Calculations on the reaction Ru(CH2CHCHCH2)(PhEt)* → Ru(cyclo[C(CH2CH2)CHCHCHCHCH])(CH2CHCHCH2)* + H* on Ru(10-15) (PhEt: ethylbenzene) with harmonic transition-state theory on RPBE//rev-vdW-DF2 (remark: DFT didn't follow the whole path; further bonds break past the saddle) yield a log10 of the forward rate constant in s⁻¹ at 200 °C of 1.4, a log10 of the forward rate constant in s⁻¹ at 300 °C of 3.2, a log10 of the forward rate constant in s⁻¹ at 400 °C of 4.4 and a log10 of the reactive sticking probability at 300 °C of 0.0.
Calculations on the reaction NH3* → NH2* + H* on Rh(111) precovered with 6.0 NH per nm² (1.01 nm² cell) with harmonic transition-state theory on rev-vdW-DF2 (remark: this method missed its lab check on clean surfaces' barriers) yield a log10 of the forward rate constant in s⁻¹ at 200 °C of 1.9, a log10 of the forward rate constant in s⁻¹ at 300 °C of 3.8, a log10 of the forward rate constant in s⁻¹ at 400 °C of 5.1, a log10 of the backward rate constant in site⁻¹ s⁻¹ at 300 °C and unit coverages of 5.7 and a log10(reaction probability per collision from the gas) at 300 °C, site blocking by the layer ignored of -6.4.
With harmonic transition-state theory on RPBE//rev-vdW-DF2, we obtain for the reaction Ir(CH2CHCHCH2)(Cp)* + O* → Ir(Cp)* + CH2CHCHCH2O* on Ir(211) (remark: the barrier may be far too high, as the path may not begin at the reactant's lowest pose; only an estimate, as no saddle converged) a common logarithm of the rate constant of the forward reaction in s⁻¹ per site, at 200 °C and unit coverages of -5.8, a common logarithm of the rate constant of the forward reaction in s⁻¹ per site, at 300 °C and unit coverages of -2.2, a common logarithm of the rate constant of the forward reaction in s⁻¹ per site, at 400 °C and unit coverages of 0.3 and a log10 of the backward rate constant in site⁻¹ s⁻¹ at 300 °C and unit coverages of -14.7.
With harmonic transition-state theory on RPBE//rev-vdW-DF2, we obtain for decomposition of adsorbed CH3C(N)NC(CH)O to adsorbed CH3C(N)N and adsorbed CHCO on the Cu(111) surface a log10 of the forward rate constant in s⁻¹ at 200 °C of 3.7, a log10 of the forward rate constant in s⁻¹ at 300 °C of 5.5, a log10 of the forward rate constant in s⁻¹ at 400 °C of 6.8 and a log10 of the backward rate constant in site⁻¹ s⁻¹ at 300 °C and unit coverages of 8.8.
With harmonic transition-state theory on r2SCAN+rVV10//rev-vdW-DF2, we obtain for CHCHCHCHC(a) → CHCCHCHC(a) + H(a) on the Al-terminated (001) face of θ-CuAl2 (remark: the same calculation in rev-vdW-DF2 missed its lab check on barriers) a log10 of the forward rate constant in s⁻¹ at 200 °C of 8.8, a log10 of the forward rate constant in s⁻¹ at 300 °C of 9.6, a log10 of the forward rate constant in s⁻¹ at 400 °C of 10.1 and a log10 of the backward rate constant in site⁻¹ s⁻¹ at 300 °C and unit coverages of 7.0.
With harmonic transition-state theory on RPBE//rev-vdW-DF2, we obtain for the reaction SiH3OH* → SiH3* + OH* on W(110) (remark: it probably has a faster way to split) a log10 of the forward rate constant in s⁻¹ at 200 °C of 5.5, a log10 of the forward rate constant in s⁻¹ at 300 °C of 6.7, a log10 of the forward rate constant in s⁻¹ at 400 °C of 7.6, a log10 of the backward rate constant in site⁻¹ s⁻¹ at 300 °C and unit coverages of 7.9 and a log10 of the reactive sticking probability at 300 °C of 0.0.
Calculations on the reaction Ni(tmeda)Cl* → NiCl* + tmeda* on Ni-terminated δ-Ni2Si(100) (axes b < a < c) (tmeda: tetramethylethylenediamine) with harmonic transition-state theory on optB88-vdW//rev-vdW-DF2 (remark: the same calculation in rev-vdW-DF2 missed its lab check on barriers; the barrier may be far too high, as the path may not begin at the reactant's lowest pose) yield a log10 of the forward rate constant in s⁻¹ at 200 °C of 8.4, a log10 of the forward rate constant in s⁻¹ at 300 °C of 9.2, a log10 of the forward rate constant in s⁻¹ at 400 °C of 9.8 and a log10 of the backward rate constant in site⁻¹ s⁻¹ at 300 °C and unit coverages of 5.5.
With harmonic transition-state theory on RPBE//rev-vdW-DF2, we obtain for the reaction Ru(C6H6)(chd)* → Ru(cyclo[CCHCHCHCHCH])(chd)* + H* on Al-terminated RuAl(100) (chd: 1,3-cyclohexadiene) (remark: the barrier may be too low, as DFT didn't follow the whole path; the reactant is unbound in this method, so this means little) a log10 of the forward rate constant in s⁻¹ at 200 °C of 1.1, a log10 of the forward rate constant in s⁻¹ at 300 °C of 3.0 and a log10 of the forward rate constant in s⁻¹ at 400 °C of 4.4.
Calculations on the step in which adsorbed CH3CN and adsorbed O react to give adsorbed CH2CN and adsorbed OH on Ni(111) with harmonic transition-state theory on RPBE//rev-vdW-DF2 yield a common logarithm of the rate constant of the forward reaction in s⁻¹ per site, at 200 °C and unit coverages of -0.3, a common logarithm of the rate constant of the forward reaction in s⁻¹ per site, at 300 °C and unit coverages of 2.0, a common logarithm of the rate constant of the forward reaction in s⁻¹ per site, at 400 °C and unit coverages of 3.6 and a log10 of the backward rate constant in site⁻¹ s⁻¹ at 300 °C and unit coverages of 7.4.
Calculations on the surface reaction CH3NH2_ads → CH3NH_ads + H_ads on Al3Sc(111), Al/Sc termination with harmonic transition-state theory on optB88-vdW//rev-vdW-DF2 (remark: the same calculation in rev-vdW-DF2 missed its lab check on barriers) yield a log10 of the forward rate constant in s⁻¹ at 200 °C of 3.1, a log10 of the forward rate constant in s⁻¹ at 300 °C of 4.9, a log10 of the forward rate constant in s⁻¹ at 400 °C of 6.2, a log10 of the backward rate constant in site⁻¹ s⁻¹ at 300 °C and unit coverages of 1.0 and a log10 of the reactive sticking probability at 300 °C of -1.5.
With harmonic transition-state theory on optB88-vdW//rev-vdW-DF2, we obtain for the reaction Ti(CH3CH(CH3)O)4* + H* → Ti(CH3CH(CH3)O)3* + CH3CH(CH3)OH* on Si-terminated C49-TiSi2(021) (axes a < c < b) (remark: the same calculation in rev-vdW-DF2 missed its lab check on barriers; the saddle is only one stage's, and another may be higher; a lower path, on which other bonds change too, may exist; DFT didn't follow the whole path) a common logarithm of the rate constant of the forward reaction in s⁻¹ per site, at 200 °C and unit coverages of -8.3, a common logarithm of the rate constant of the forward reaction in s⁻¹ per site, at 300 °C and unit coverages of -4.4, a common logarithm of the rate constant of the forward reaction in s⁻¹ per site, at 400 °C and unit coverages of -1.7 and a log10 of the backward rate constant in site⁻¹ s⁻¹ at 300 °C and unit coverages of 2.3.
Calculations on the reaction CH2CH* → CH2C* + H* on Mo(110) with harmonic transition-state theory on optB88-vdW//rev-vdW-DF2 (remark: the same calculation in rev-vdW-DF2 missed its lab check on barriers) yield a log10 of the forward rate constant in s⁻¹ at 200 °C of 7.1, a log10 of the forward rate constant in s⁻¹ at 300 °C of 8.3, a log10 of the forward rate constant in s⁻¹ at 400 °C of 9.1 and a log10 of the backward rate constant in site⁻¹ s⁻¹ at 300 °C and unit coverages of 5.5.
With harmonic transition-state theory on r2SCAN+rVV10//rev-vdW-DF2, we obtain for splitting of chemisorbed AlH(CH3)2I into adsorbed Al(CH3)2I and a hydrogen adatom on Al-terminated Al3Ti(110) (remark: the same calculation in rev-vdW-DF2 missed its lab check on barriers; a bond is so stretched that an adsorbate may be little more than its pieces) a log10 of the forward rate constant in s⁻¹ at 200 °C of 11.7, a log10 of the forward rate constant in s⁻¹ at 300 °C of 11.9 and a log10 of the forward rate constant in s⁻¹ at 400 °C of 12.0.
With harmonic transition-state theory on r2SCAN+rVV10//rev-vdW-DF2, we obtain for CHCHCHCCH* dissociation to CHCHCCH* and CH* on the mixed Ni/Si termination of NiSi(010) (b < a < c setting) (remark: the same calculation in rev-vdW-DF2 missed its lab check on barriers) a log10 of the forward rate constant in s⁻¹ at 200 °C of -1.1, a log10 of the forward rate constant in s⁻¹ at 300 °C of 1.3, a log10 of the forward rate constant in s⁻¹ at 400 °C of 3.1 and a log10 of the backward rate constant in site⁻¹ s⁻¹ at 300 °C and unit coverages of -2.9.
Calculations on Rh(CO)2 dissociation into Rh(CO) and CO on the Si-terminated (011) surface of MnP-type RhSi (lattice axes b < a < c) with harmonic transition-state theory on RPBE//rev-vdW-DF2 yield a log10 of the forward rate constant in s⁻¹ at 200 °C of 5.1, a log10 of the forward rate constant in s⁻¹ at 300 °C of 6.4, a log10 of the forward rate constant in s⁻¹ at 400 °C of 7.3 and a log10 of the backward rate constant in site⁻¹ s⁻¹ at 300 °C and unit coverages of 12.2.
With harmonic transition-state theory on optB88-vdW//rev-vdW-DF2, we obtain for AlH(CH3)2I(ads) + TiI3(ads) → Ti(CH3)I3(ads) + AlH(CH3)I(ads) on Al-terminated γ-TiAl(110) (remark: the same calculation in rev-vdW-DF2 missed its lab check on barriers; an adsorbate has partly split; only an estimate, as no saddle converged) a common logarithm of the rate constant of the forward reaction in s⁻¹ per site, at 200 °C and unit coverages of 10.4, a common logarithm of the rate constant of the forward reaction in s⁻¹ per site, at 300 °C and unit coverages of 10.7 and a common logarithm of the rate constant of the forward reaction in s⁻¹ per site, at 400 °C and unit coverages of 11.0.
Calculations on SiF4(ads) → SiF3(ads) + F(ads) on hexagonal MoSi2(10-11) (Si termination) with harmonic transition-state theory on optB88-vdW//rev-vdW-DF2 (remark: the same calculation in rev-vdW-DF2 missed its lab check on barriers) yield a log10 of the forward rate constant in s⁻¹ at 200 °C of 1.6, a log10 of the forward rate constant in s⁻¹ at 300 °C of 3.4, a log10 of the forward rate constant in s⁻¹ at 400 °C of 4.6, a log10 of the backward rate constant in site⁻¹ s⁻¹ at 300 °C and unit coverages of 1.8 and a log10 of the reactive sticking probability at 300 °C of -9.2.
With harmonic transition-state theory on RPBE//rev-vdW-DF2, we obtain for the reaction Al(N(CH3)2)2(CH3)* → Al(N(CH3)2)2* + CH3* on Al-terminated Al3Ta(110) a log10 of the forward rate constant in s⁻¹ at 200 °C of 2.9, a log10 of the forward rate constant in s⁻¹ at 300 °C of 4.8, a log10 of the forward rate constant in s⁻¹ at 400 °C of 6.1, a log10 of the backward rate constant in site⁻¹ s⁻¹ at 300 °C and unit coverages of 6.2 and a log10 of the reactive sticking probability at 300 °C of -4.9.
Calculations on the SiHCl2* → SiCl2* + H* step on the Si-terminated IrSi(011) slab (axes b < a < c) with harmonic transition-state theory on r2SCAN+rVV10//rev-vdW-DF2 (remark: the same calculation in rev-vdW-DF2 missed its lab check on barriers; a lower path, on which other bonds change too, may exist) yield a log10 of the forward rate constant in s⁻¹ at 200 °C of 8.2, a log10 of the forward rate constant in s⁻¹ at 300 °C of 9.1, a log10 of the forward rate constant in s⁻¹ at 400 °C of 9.7 and a log10 of the backward rate constant in site⁻¹ s⁻¹ at 300 °C and unit coverages of 5.6.
Calculations on the reaction Mo((CH3)3CN)2N* → Mo((CH3)3CN)N* + (CH3)3CN* on Mo/N-terminated β-Mo2N(001) with harmonic transition-state theory on rev-vdW-DF2 (remark: this method missed its lab check on barriers; the program warned about an electronic state; the saddle has no imaginary mode on a rigid slab) yield a log10 of the forward rate constant in s⁻¹ at 200 °C of 3.4, a log10 of the forward rate constant in s⁻¹ at 300 °C of 5.0, a log10 of the forward rate constant in s⁻¹ at 400 °C of 6.1 and a log10 of the backward rate constant in site⁻¹ s⁻¹ at 300 °C and unit coverages of 5.9.
With harmonic transition-state theory on RPBE//rev-vdW-DF2, we obtain for the dissociation of adsorbed CH3NC to adsorbed CH2NC and H on Sc/Si-terminated ScSi(010) (unit cell with c < a < b) a log10 of the forward rate constant in s⁻¹ at 200 °C of 2.0, a log10 of the forward rate constant in s⁻¹ at 300 °C of 3.9, a log10 of the forward rate constant in s⁻¹ at 400 °C of 5.3 and a log10 of the backward rate constant in site⁻¹ s⁻¹ at 300 °C and unit coverages of 6.9.
Calculations on the reaction CoCl* → Co* + Cl* on Si-terminated CoSi2(111) precovered with 16.1 Si per nm² (1.12 nm² cell) with harmonic transition-state theory on RPBE//rev-vdW-DF2 yield a log10 of the forward rate constant in s⁻¹ at 200 °C of 8.7, a log10 of the forward rate constant in s⁻¹ at 300 °C of 9.4, a log10 of the forward rate constant in s⁻¹ at 400 °C of 9.9 and a log10 of the backward rate constant in site⁻¹ s⁻¹ at 300 °C and unit coverages of 9.7.
With harmonic transition-state theory on r2SCAN+rVV10//rev-vdW-DF2, we obtain for the step Al(acac)(CH3)2_ads → Al(CH3)2_ads + acac_ads on the Al/Rh-terminated RhAl(110) slab (acac: acetylacetonate) (remark: the same calculation in rev-vdW-DF2 missed its lab check on barriers; only an estimate, as no saddle converged) a log10 of the forward rate constant in s⁻¹ at 200 °C of 1.3, a log10 of the forward rate constant in s⁻¹ at 300 °C of 3.8, a log10 of the forward rate constant in s⁻¹ at 400 °C of 5.6, a log10 of the backward rate constant in site⁻¹ s⁻¹ at 300 °C and unit coverages of 8.8 and a log10 of the reactive sticking probability at 300 °C of -1.3.
With harmonic transition-state theory on RPBE//rev-vdW-DF2, we obtain for CH3C(O)N* → CH3CO* + N* on Co(0001) a log10 of the forward rate constant in s⁻¹ at 200 °C of 1.6, a log10 of the forward rate constant in s⁻¹ at 300 °C of 3.5, a log10 of the forward rate constant in s⁻¹ at 400 °C of 4.8 and a log10 of the backward rate constant in site⁻¹ s⁻¹ at 300 °C and unit coverages of 8.1.
With harmonic transition-state theory on r2SCAN+rVV10//rev-vdW-DF2, we obtain for the reaction SiH4* + Cl* → SiH3* + HCl* on Si-terminated Mo3Si(110) (remark: the same calculation in rev-vdW-DF2 missed its lab check on barriers) a common logarithm of the rate constant of the forward reaction in s⁻¹ per site, at 200 °C and unit coverages of -1.0, a common logarithm of the rate constant of the forward reaction in s⁻¹ per site, at 300 °C and unit coverages of 1.6, a common logarithm of the rate constant of the forward reaction in s⁻¹ per site, at 400 °C and unit coverages of 3.4 and a log10 of the backward rate constant in site⁻¹ s⁻¹ at 300 °C and unit coverages of 8.3.
With harmonic transition-state theory on r2SCAN+rVV10//rev-vdW-DF2, we obtain for the reaction chain-C6* → CCCCC* + C* on Al/Ni-terminated NiAl(110) (chain-C6: a chain of bare carbon atoms) (remark: the same calculation in rev-vdW-DF2 missed its lab check on barriers) a log10 of the forward rate constant in s⁻¹ at 200 °C of -3.2, a log10 of the forward rate constant in s⁻¹ at 300 °C of -0.6, a log10 of the forward rate constant in s⁻¹ at 400 °C of 1.3 and a log10 of the backward rate constant in site⁻¹ s⁻¹ at 300 °C and unit coverages of -1.4.
With harmonic transition-state theory on rev-vdW-DF2, we obtain for the surface reaction N(CH3)2_ads → CH3NCH2_ads + H_ads on TiN(100), N/Ti termination (remark: this method missed its lab check on barriers; the saddle has no imaginary mode on a rigid slab) a log10 of the forward rate constant in s⁻¹ at 200 °C of 2.9, a log10 of the forward rate constant in s⁻¹ at 300 °C of 4.5, a log10 of the forward rate constant in s⁻¹ at 400 °C of 5.7 and a log10 of the backward rate constant in site⁻¹ s⁻¹ at 300 °C and unit coverages of 12.5.
Calculations on the reaction Ta(NH3)F4* → TaF4* + NH3* on N-terminated ε-TaN(10-11) with harmonic transition-state theory on r2SCAN+rVV10//rev-vdW-DF2 (remark: the same calculation in rev-vdW-DF2 missed its lab check on barriers; the barrier may be too low, as DFT didn't follow the whole path) yield a log10 of the forward rate constant in s⁻¹ at 200 °C of 4.9, a log10 of the forward rate constant in s⁻¹ at 300 °C of 6.2, a log10 of the forward rate constant in s⁻¹ at 400 °C of 7.1 and a log10 of the backward rate constant in site⁻¹ s⁻¹ at 300 °C and unit coverages of 1.0.